Task: estimate the RPBE ΔSCF on r2SCAN+rVV10 geometries result for a C atom (bonded to 3 F and C; C-F 1.35 Å, C-C 1.52 Å) of intact adsorbed hexafluoroacetylacetone (enol) on clean Ru(0001) (at a coverage of 0.99/nm²) (remark: its lab check passed, but had no case like this).
Answer: core-level C 1s binding energy (from the Fermi level, calibrated to one measured line) 290.87 eV

Q: What does rev-vdW-DF2 give for the elementary step CH2OH* → HCHO* + H* at the Al/Rh-terminated (110) surface of RhAl (remark: not checked against measurements)?
A: The reaction energy (each species adsorbed separately) is -0.38 eV.